Relaxed structures from a DFT study of interstitial O near the interface of Si2N2O on Si(001)

They can include metastable forms and reference structures, such as a clean host or a free molecule. Learned potentials proposed many of the starting structures, and made any amorphous part.

A periodic cell (H8N50O26Si161, charge +1, net moment 1 μB), relaxed in HSE06:
245
Lattice="11.5491 0 0 0 11.5491 0 -0.0578 0.2343 28.0609" pbc="T T T"
O 7.352 7.513 0.091
N 11.301 0.207 0.163
N 3.426 3.138 0.289
Si 9.486 3.913 0.716
Si 6.553 11.455 0.66
Si 5.031 3.384 0.783
Si 1.354 0.279 0.877
Si 1.375 7.739 0.907
Si 5.908 7.706 0.867
Si 9.689 0.095 0.97
Si 10.487 7.812 1.013
Si 2.099 3.965 1.105
O 5.109 4.626 1.784
Si 5.827 1.692 2.117
Si 9.646 5.876 2.101
Si 5.966 9.675 2.114
Si 1.888 9.783 2.056
Si 9.533 2.066 2.245
Si 1.977 5.953 2.349
Si 9.762 9.684 2.265
Si 1.684 2.054 2.395
Si 5.64 6.018 2.44
Si 3.892 9.798 3.39
Si 3.815 1.928 3.494
Si 7.73 5.908 3.541
Si 7.632 2.024 3.58
Si 11.519 5.777 3.589
Si 7.793 9.655 3.583
Si 0.093 9.755 3.632
Si 11.374 2.043 3.734
Si 3.785 6.056 3.815
Si 3.828 0.076 4.909
Si 7.704 0.073 4.918
Si 3.851 3.923 4.867
Si 7.676 3.972 4.909
Si -0.009 7.771 4.928
Si 11.517 0.089 5.025
Si 11.495 3.954 5.048
Si 7.714 7.778 4.983
Si 3.821 8.006 5.01
Si 1.925 0.098 6.315
Si 5.764 0.088 6.266
Si 9.583 0.072 6.345
Si 1.946 3.916 6.273
Si 9.556 3.95 6.337
Si 5.75 3.962 6.261
Si 1.89 7.843 6.334
Si 5.768 7.843 6.329
Si 9.632 7.791 6.339
Si 5.767 2.033 7.62
Si 1.94 5.851 7.623
Si 5.738 5.868 7.648
Si 1.928 2.023 7.664
Si 9.591 2.018 7.677
Si 9.594 5.858 7.697
Si 1.882 9.746 7.703
Si 9.594 9.714 7.714
Si 5.77 9.759 7.688
Si -0.012 2.026 9.007
Si 3.855 2.044 9.003
Si 7.664 2.027 9.021
Si 0.013 5.816 8.991
Si 3.827 5.836 9.022
Si 7.655 5.849 9.033
Si 3.832 9.743 9.035
Si 7.667 9.747 9.07
Si 11.525 9.734 9.063
Si 0.007 7.742 10.327
Si 3.828 7.776 10.335
Si -0.016 0.13 10.39
Si 3.84 0.147 10.377
Si 7.667 0.141 10.419
Si -0.003 3.92 10.407
Si 3.819 3.922 10.422
Si 7.665 3.921 10.419
Si 7.652 7.784 10.361
Si 9.618 7.738 11.641
Si 9.615 0.128 11.743
Si 1.92 0.187 11.733
Si 5.726 7.738 11.708
Si 1.92 7.772 11.694
Si 5.733 0.147 11.78
Si 1.897 3.913 11.819
Si 5.737 3.895 11.796
Si 9.616 3.906 11.769
Si 9.63 9.668 12.946
Si 1.909 9.755 12.947
Si 5.699 9.69 12.985
Si 5.75 5.83 13.112
Si 1.925 5.884 13.113
Si 9.575 5.871 13.061
Si 9.656 2 13.187
Si 1.892 2.012 13.267
Si 5.72 2.023 13.258
Si 7.675 9.546 14.205
Si 3.772 9.703 14.336
Si 0.008 9.835 14.278
Si 11.497 5.999 14.389
Si 7.733 1.95 14.531
Si 3.853 5.81 14.506
Si 7.678 5.784 14.467
Si -0.029 2.048 14.695
Si 3.789 1.994 14.711
Si 7.652 11.373 15.586
Si 3.776 7.808 15.715
Si 7.598 7.755 15.73
Si -0.022 8.004 15.661
Si -0.001 4.195 15.845
Si 7.814 3.899 15.9
Si 3.795 11.443 15.904
Si 11.438 11.498 15.936
Si 3.808 4.009 16.076
Si 9.558 8.23 16.904
Si 5.842 10.684 16.889
Si 1.853 7.863 17.084
Si 5.65 8.171 17.059
Si 5.893 3.663 17.227
Si 9.363 11.119 17.163
Si 9.731 4.43 17.31
Si 1.801 4.643 17.324
Si 1.825 11.095 17.265
O 9.28 1.005 17.991
N 1.69 6.302 18.019
N 1.904 9.438 17.978
N 9.105 9.592 18.039
N 6.082 2.188 18.251
H 10.057 3.358 18.27
O 5.325 7.249 18.414
O 1.507 3.488 18.468
Si 9.775 6.586 18.456
N 1.936 0.645 18.606
N 6.305 4.681 18.618
Si 6.152 0.491 18.719
N 8.264 7.157 19.072
Si 1.733 2.197 19.413
Si 5.5 5.965 19.418
Si 8.844 1.453 19.476
Si 6.639 3.251 19.5
Si 8.306 8.848 19.469
N 11.026 7.036 19.631
N 4.858 11.198 19.587
Si 3.319 0.33 19.71
Si 1.12 6.547 19.678
Si 1.663 9.442 19.688
N 7.493 0.474 19.861
H 7.902 6.675 19.888
O 6.821 9.385 19.908
N 3.374 2.038 19.957
N 8.241 3.01 19.954
N 4.109 5.121 19.989
O 0.088 9.639 20.029
N 2.113 7.895 20.333
O 10.12 1.159 20.425
N 2.535 10.611 20.607
Si 4.118 3.402 20.653
Si 10.852 8.387 20.715
Si 5.517 9.997 20.734
O 5.708 3.108 20.835
N 1.345 5.299 20.768
O 6.273 6.462 20.818
N 0.804 2.481 20.916
N 9.234 8.78 20.929
Si 2.999 5.459 21.235
N 4.734 8.574 21.42
Si 7.49 0.324 21.576
Si 10.842 2.056 21.57
Si 8.432 3.249 21.671
O 10.042 3.48 21.769
Si 1.337 3.887 21.773
Si 3.086 8.112 21.8
N 3.055 3.864 21.866
N 6.023 11.123 21.97
H 7.694 4.421 22.122
Si 5.909 7.434 22.098
O -0.027 8.164 22.179
Si 2.424 10.753 22.284
N 8.705 10.962 22.324
N 8.039 1.753 22.469
N 3.068 6.563 22.509
Si 8.686 9.279 22.47
N 7.165 8.47 22.726
O 3.611 11.697 22.747
O 1.071 11.395 22.829
N 2.597 9.231 22.984
Si 5.138 0.297 23.215
N 10.748 1.403 23.185
Si 9.139 0.701 23.384
N 5.16 2.008 23.374
H 6.027 2.524 23.392
N 0.789 4.25 23.413
N 5.384 6.371 23.462
H 6.761 8.848 23.582
Si 11.104 8.062 23.742
Si 0.796 1.059 23.865
N 2.169 2.111 23.924
O 7.955 6.073 23.869
N 9.741 9.119 23.899
Si 3.777 5.947 23.987
N 10.534 6.494 23.959
Si 3.843 2.569 24.269
N 3.477 4.284 24.436
Si 11.311 5.086 24.415
Si 1.864 3.661 24.648
Si 6.534 5.966 24.609
Si 2.206 9.334 24.642
Si 9.209 5.942 24.837
N 0.886 8.197 24.842
N 5.438 11.314 24.802
H 1.796 10.676 24.936
N 8.542 11.562 24.889
N 9.869 4.351 25.024
H 5.213 10.377 25.106
O 6.575 4.467 25.218
Si 9.208 10.024 25.262
O 0.536 0.669 25.42
N 3.216 6.766 25.407
O 3.463 9.272 25.742
O 6.428 7.1 25.78
N 4.075 1.987 25.921
N 0.703 5.492 25.851
Si 1.52 6.961 25.864
Si 5.412 0.942 26.044
N 6.86 1.926 26.108
O 8.071 9.183 26.077
Si 8.257 0.966 26.348
N 9.788 1.734 26.329
N 1.563 3.169 26.294
O 8.909 6.682 26.253
O 10.395 10.471 26.288
Si 9.755 3.429 26.45
Si 10.962 0.458 26.529
Si 6.881 3.587 26.565
Si 7.693 7.708 26.593
Si 3.553 7.92 26.654
Si 2.852 2.303 27.066
Si 0.794 4.382 27.234
N 8.356 3.869 27.368
N 1.986 7.649 27.387
O 5.723 4.098 27.52
O 5.447 11.661 27.458
O 2.332 0.887 27.719
N 10.776 3.997 27.697
H 10.013 8.179 27.667
O 4.698 7.99 27.762
N 8.14 0.276 27.993

A periodic cell (H16N100O51Si322), relaxed in HSE06:
489
Lattice="11.5491 11.5491 0 -11.5491 11.5491 0 -0.0578 0.2343 28.0609" pbc="T T T"
O -4.203 7.471 0.094
O 7.341 7.535 0.096
N -0.222 11.776 0.165
N 11.299 11.758 0.168
N -8.117 14.68 0.298
N 3.499 14.882 0.369
Si -2.042 3.914 0.731
Si -4.997 11.411 0.658
Si 6.536 11.551 0.687
Si -2.067 15.459 0.725
Si -6.508 14.928 0.786
Si -5.664 7.598 0.861
Si 1.373 7.748 0.913
Si 5.901 7.753 0.878
Si -10.195 11.829 0.883
Si 1.38 11.879 0.894
Si 5.093 15.253 0.944
Si 1.359 19.304 0.912
Si -1.064 7.804 1.016
Si -1.846 11.644 0.973
Si 9.686 11.653 0.985
Si -1.075 19.364 1.017
Si 2.106 3.964 1.114
Si 2.072 15.568 1.144
O -6.419 16.195 1.754
Si 1.896 9.804 2.042
Si -1.912 5.867 2.101
Si -5.586 9.6 2.089
Si 5.962 9.735 2.12
Si -9.663 9.787 2.055
Si -5.727 13.216 2.11
Si 5.816 13.389 2.133
Si -1.919 17.427 2.099
Si -2.021 13.608 2.244
Si 5.588 17.252 2.202
Si -2.016 2.065 2.26
Si 1.971 5.955 2.348
Si -1.787 9.68 2.259
Si -1.796 21.237 2.267
Si 1.681 2.051 2.395
Si 5.636 6.035 2.438
Si 1.672 13.633 2.416
Si 1.923 17.527 2.372
Si -7.648 9.765 3.375
Si 3.888 9.797 3.397
Si -3.898 5.823 3.458
Si -7.737 13.462 3.489
Si 3.803 13.484 3.497
Si -3.832 17.451 3.542
Si -0.037 5.772 3.589
Si -3.764 9.627 3.568
Si 7.788 9.65 3.588
Si 0.096 9.754 3.623
Si -3.926 13.558 3.575
Si 7.634 13.561 3.606
Si -0.069 17.329 3.609
Si 0.087 21.299 3.632
Si -0.174 2.039 3.741
Si -0.191 13.597 3.743
Si 3.827 17.492 3.697
Si 3.783 6.047 3.812
Si 3.849 3.911 4.859
Si -3.87 3.955 4.912
Si -3.866 7.717 4.918
Si -0.009 7.768 4.916
Si -7.684 7.912 4.92
Si -7.721 11.6 4.893
Si -3.852 11.601 4.903
Si 3.822 11.623 4.905
Si 7.703 11.607 4.927
Si 3.833 15.447 4.876
Si -3.88 15.507 4.901
Si -0.019 19.32 4.931
Si -0.034 0.082 5.023
Si -0.055 3.949 5.045
Si 7.707 7.773 4.983
Si 3.82 7.998 5.006
Si -0.038 11.633 5.016
Si -0.073 15.5 5.055
Si -1.991 3.948 6.338
Si 1.944 3.908 6.267
Si -5.781 7.814 6.302
Si -1.942 7.757 6.295
Si 1.887 7.833 6.329
Si 5.763 7.833 6.331
Si -9.622 11.629 6.304
Si -5.789 11.622 6.255
Si -1.974 11.606 6.333
Si 1.917 11.64 6.31
Si 5.757 11.628 6.267
Si 9.585 11.612 6.348
Si -5.804 15.502 6.256
Si -2.009 15.492 6.341
Si 1.928 15.456 6.277
Si 5.745 15.499 6.255
Si -1.925 19.335 6.344
Si 1.924 19.347 6.278
Si 1.939 5.84 7.618
Si 5.734 5.857 7.646
Si -5.785 13.571 7.611
Si 5.762 13.575 7.618
Si 1.938 17.388 7.617
Si 5.736 17.404 7.641
Si -1.96 2.012 7.674
Si 1.929 2.012 7.653
Si -1.957 5.851 7.691
Si -9.65 9.71 7.664
Si -5.785 9.736 7.665
Si -1.973 9.687 7.684
Si 1.876 9.738 7.696
Si 9.59 9.707 7.717
Si 5.763 9.751 7.689
Si -1.967 13.553 7.671
Si 1.92 13.563 7.663
Si -1.964 17.399 7.698
Si -0.011 2.015 9
Si -3.896 5.843 9.027
Si 0.011 5.811 8.987
Si 3.821 5.83 9.02
Si -7.717 9.727 9.021
Si -0.038 9.716 9.044
Si 3.824 9.736 9.035
Si -7.698 13.583 8.996
Si -3.891 13.564 9.016
Si -0.021 13.563 9.004
Si 3.847 13.586 9
Si 7.661 13.569 9.018
Si -3.9 17.395 9.034
Si 0.01 17.359 8.987
Si 3.823 17.378 9.017
Si -0.008 21.26 9.041
Si -3.89 9.73 9.054
Si 7.662 9.74 9.071
Si 0.004 7.734 10.326
Si 3.824 7.768 10.336
Si 0.006 19.281 10.326
Si 3.826 19.315 10.333
Si -0.009 0.113 10.375
Si -0.004 3.911 10.404
Si -3.902 7.774 10.359
Si 7.646 7.777 10.365
Si -7.71 11.686 10.368
Si -3.889 11.676 10.409
Si -0.026 11.663 10.38
Si 3.836 11.693 10.377
Si 7.663 11.686 10.419
Si -7.732 15.464 10.419
Si -3.888 15.46 10.416
Si -0.007 15.46 10.404
Si 3.816 15.466 10.421
Si 7.663 15.463 10.416
Si -1.935 7.735 11.638
Si -1.934 19.286 11.639
Si -5.827 7.735 11.706
Si 5.719 7.738 11.709
Si 1.917 7.769 11.695
Si -9.63 11.725 11.728
Si -1.942 11.668 11.737
Si 1.91 11.725 11.729
Si 9.619 11.667 11.732
Si 1.919 19.316 11.694
Si -1.937 3.901 11.766
Si 1.895 3.907 11.818
Si -5.82 11.685 11.773
Si 5.728 11.691 11.779
Si -5.816 15.44 11.793
Si 5.734 15.441 11.793
Si -1.939 15.451 11.766
Si 1.894 15.456 11.819
Si -1.922 9.662 12.948
Si -1.921 21.213 12.948
Si -5.852 9.684 12.987
Si 5.696 9.687 12.989
Si -9.641 9.75 12.952
Si 1.907 9.751 12.954
Si -1.974 5.867 13.06
Si 1.922 5.88 13.115
Si -5.804 17.376 13.112
Si -1.974 17.417 13.06
Si 1.922 17.429 13.116
Si 5.746 17.375 13.112
Si -1.892 1.991 13.182
Si -1.896 13.541 13.184
Si -9.658 13.554 13.265
Si -5.829 13.567 13.254
Si 1.887 13.554 13.267
Si 5.719 13.57 13.258
Si -3.879 9.548 14.202
Si 7.669 9.549 14.202
Si -7.775 9.7 14.336
Si 3.772 9.703 14.339
Si 0.002 9.832 14.278
Si 0.002 21.381 14.277
Si -0.055 5.998 14.389
Si -0.056 17.546 14.389
Si -3.875 5.784 14.465
Si 3.852 5.808 14.506
Si -3.82 13.496 14.527
Si 7.731 13.495 14.525
Si -3.875 17.335 14.464
Si 3.852 17.356 14.506
Si -0.032 2.045 14.691
Si -7.758 13.538 14.707
Si 3.788 13.538 14.709
Si -0.035 13.594 14.693
Si -3.889 11.371 15.59
Si 7.656 11.371 15.59
Si -3.947 7.757 15.728
Si 3.776 7.809 15.719
Si -0.018 8.004 15.665
Si -3.948 19.307 15.728
Si 3.776 19.357 15.719
Si -0.021 19.553 15.664
Si 0.002 4.195 15.846
Si -0.001 15.744 15.849
Si -3.738 3.897 15.897
Si -7.752 11.441 15.907
Si 3.795 11.442 15.911
Si -0.108 11.496 15.942
Si -3.738 15.449 15.897
Si -0.109 23.046 15.941
Si 3.809 4.007 16.079
Si 3.806 15.556 16.079
Si -1.991 8.229 16.903
Si -5.703 10.688 16.889
Si 5.843 10.687 16.892
Si -1.994 19.78 16.906
Si 1.854 7.867 17.082
Si -5.895 8.175 17.055
Si 5.654 8.175 17.056
Si 1.852 19.413 17.08
Si -2.181 11.123 17.16
Si 9.364 11.123 17.159
Si -5.655 15.218 17.226
Si 5.891 15.214 17.224
Si -1.821 4.429 17.306
Si 1.803 4.642 17.32
Si -9.719 11.1 17.257
Si 1.829 11.102 17.265
Si -1.823 15.983 17.308
Si 1.799 16.19 17.324
N 1.691 6.302 18.022
N 1.908 9.444 17.985
N -2.443 9.594 18.042
N 9.099 9.597 18.043
O -2.258 12.556 18.001
O 9.278 12.554 17.999
N 1.685 17.85 18.024
N 1.906 20.991 17.978
H -1.499 3.359 18.271
N -5.462 13.741 18.256
N 6.079 13.739 18.257
H -1.503 14.913 18.274
O -6.223 7.253 18.416
O 5.325 7.254 18.417
O 1.501 3.493 18.473
Si -1.776 6.587 18.452
O 1.5 15.043 18.48
Si -1.78 18.141 18.457
N -9.61 12.2 18.604
N 1.936 12.202 18.613
N -5.243 16.234 18.623
N 6.303 16.232 18.62
Si -5.391 12.043 18.718
Si 6.149 12.041 18.723
N -3.283 7.16 19.078
N -3.288 18.715 19.084
Si 1.732 2.201 19.412
Si 5.501 5.971 19.418
Si 1.731 13.753 19.422
Si 5.5 17.519 19.416
Si -3.24 8.852 19.466
Si 8.302 8.858 19.47
Si -2.699 13.007 19.482
Si 8.841 13.004 19.481
Si -4.908 14.805 19.503
Si 6.636 14.804 19.501
N -0.523 7.038 19.632
N -6.688 11.209 19.593
N 4.857 11.208 19.603
N -0.528 18.591 19.639
Si 1.12 6.55 19.674
Si 1.664 9.447 19.69
Si -8.229 11.885 19.707
Si 3.316 11.886 19.716
Si 1.115 18.101 19.677
Si 1.662 20.996 19.682
H -3.643 6.68 19.896
O -4.725 9.389 19.916
O 6.818 9.394 19.928
N -4.05 12.027 19.866
N 7.488 12.029 19.872
H -3.646 18.235 19.902
N 4.109 5.128 19.994
O 0.09 9.643 20.038
N -8.176 13.594 19.961
N 3.371 13.595 19.969
N -3.307 14.562 19.964
N 8.239 14.562 19.957
N 4.107 16.676 19.992
O 0.088 21.196 20.031
N 2.113 7.899 20.339
N 2.11 19.45 20.333
O -1.426 12.719 20.439
O 10.116 12.713 20.435
N -9.014 10.616 20.604
N 2.53 10.619 20.615
Si -0.697 8.387 20.715
Si -6.029 10.007 20.734
Si -7.431 14.958 20.654
Si 4.117 14.959 20.66
Si -0.7 19.946 20.717
N 1.345 5.305 20.773
O -5.282 6.467 20.821
Si 5.514 10.011 20.751
O -5.841 14.663 20.838
O 5.707 14.665 20.84
N 1.341 16.857 20.779
O -5.283 18.02 20.824
N 0.803 2.484 20.92
N -2.314 8.786 20.932
N 0.807 14.039 20.933
N -2.317 20.346 20.933
Si 2.999 5.466 21.238
Si 2.998 17.018 21.236
N -6.814 8.587 21.422
N 4.729 8.587 21.434
Si -0.708 2.062 21.576
Si -4.051 11.877 21.581
Si 7.484 11.887 21.587
Si -0.704 13.614 21.585
Si -3.118 3.258 21.671
Si -3.116 14.802 21.679
O -1.508 3.487 21.772
Si 1.338 3.891 21.774
Si 3.08 8.121 21.807
O -1.507 15.037 21.783
Si 1.34 15.448 21.788
Si 3.085 19.675 21.795
N 3.056 3.871 21.869
N 3.057 15.426 21.874
N -5.519 11.128 21.973
N 6.018 11.139 21.992
H -3.855 4.433 22.116
Si -5.64 7.445 22.099
Si 5.905 7.443 22.103
H -3.857 15.971 22.132
O -0.031 8.16 22.182
O -0.036 19.727 22.185
Si -9.127 10.763 22.279
Si 2.423 10.767 22.29
N -2.835 10.967 22.331
N 8.699 10.976 22.336
N 3.067 6.571 22.515
Si -2.859 9.284 22.473
Si 8.681 9.293 22.472
N -3.505 13.305 22.479
N 8.034 13.317 22.479
N 3.07 18.128 22.505
N -4.376 8.467 22.734
N 7.163 8.477 22.732
O -7.936 11.703 22.741
O -10.48 11.41 22.822
O 1.082 11.423 22.849
O 3.609 11.712 22.75
N -8.958 9.241 22.981
N 2.584 9.243 22.989
N -0.805 1.412 23.193
Si -6.41 11.851 23.212
Si 5.13 11.872 23.233
N -0.794 12.964 23.203
N 0.791 4.251 23.415
Si -2.404 12.254 23.396
Si 9.131 12.265 23.398
N -6.39 13.562 23.376
N 5.16 13.583 23.391
H -5.522 14.075 23.398
H 6.035 14.086 23.409
N 0.796 15.812 23.435
N -6.166 6.389 23.466
N 5.384 6.375 23.466
H -4.762 8.813 23.611
H 6.771 8.834 23.602
Si -0.449 8.055 23.743
Si -0.457 19.627 23.747
Si 0.793 1.065 23.87
O -3.602 6.045 23.87
N -1.806 9.117 23.905
Si 0.813 12.637 23.886
N -9.379 13.663 23.93
O -3.598 17.633 23.875
N -1.82 20.682 23.905
Si 3.777 5.952 23.991
N -1.021 6.486 23.957
N 2.19 13.686 23.96
Si 3.774 17.525 23.985
N -1.021 18.055 23.963
Si -7.705 14.119 24.276
Si 3.861 14.16 24.301
N 3.479 4.288 24.44
Si -0.236 5.084 24.418
N 3.486 15.869 24.439
Si -0.241 16.65 24.427
Si -5.022 5.981 24.618
Si 2.188 9.335 24.647
Si -5.018 17.516 24.614
Si 2.199 20.897 24.638
Si 1.866 3.665 24.655
Si 1.88 15.24 24.677
Si -2.344 5.929 24.835
N 0.882 8.184 24.841
N -6.109 11.316 24.797
N 5.407 11.363 24.832
Si -2.345 17.501 24.844
N 0.873 19.768 24.845
H -9.754 10.693 24.922
N -3.001 11.559 24.896
N 8.521 11.583 24.901
N -1.675 4.345 25.028
H 1.749 10.666 24.953
N -1.684 15.911 25.03
H -6.332 10.377 25.098
H 5.188 10.428 25.145
O -4.969 16.013 25.214
Si -2.322 10.029 25.273
Si 9.188 10.041 25.267
O 6.544 16.045 25.263
N 3.221 6.772 25.412
O -11.019 12.216 25.423
O 0.564 12.266 25.447
N 3.199 18.343 25.399
O -8.1 9.294 25.744
O 3.448 9.282 25.741
N 0.712 5.485 25.849
O -5.107 7.145 25.758
O 6.421 7.094 25.79
Si 1.524 6.956 25.869
N -7.469 13.533 25.924
N 0.681 17.069 25.867
Si 1.506 18.532 25.869
Si -6.131 12.488 26.043
N 4.118 13.636 25.97
O -3.439 9.188 26.114
O 8.049 9.191 26.07
Si 5.415 12.543 26.075
N -4.684 13.471 26.104
N 6.862 13.519 26.145
O -2.641 6.674 26.248
N 1.572 3.167 26.299
O -1.119 10.488 26.276
N -1.759 13.288 26.33
N 9.792 13.288 26.331
N 1.627 14.789 26.343
O -2.647 18.244 26.259
O -1.172 22.029 26.292
Si -3.287 12.512 26.357
Si 8.253 12.541 26.371
Si -1.784 3.431 26.46
Si -0.571 12.027 26.54
Si 10.959 12.011 26.538
Si -1.797 14.983 26.454
Si -3.843 7.71 26.602
Si -4.666 15.131 26.563
Si 6.88 15.181 26.619
Si -3.867 19.266 26.6
Si 3.549 7.933 26.659
Si 3.54 19.489 26.652
Si -8.691 13.848 27.075
Si 0.808 4.379 27.242
Si 2.937 13.987 27.151
Si 0.79 15.967 27.26
N -3.171 3.881 27.382
N 1.984 7.651 27.389
O -6.093 11.645 27.447
N -3.196 15.419 27.37
N 1.978 19.213 27.391
O 5.44 11.699 27.478
O -5.835 15.63 27.505
O 5.795 15.776 27.615
N -0.757 3.992 27.703
O -6.849 7.992 27.737
H -1.53 8.168 27.666
O -9.217 12.431 27.718
N -0.775 15.547 27.7
H -1.545 19.733 27.669
O 4.695 8.02 27.764
O 2.403 12.569 27.797
N -3.402 11.816 27.992
N 8.13 11.859 28.011
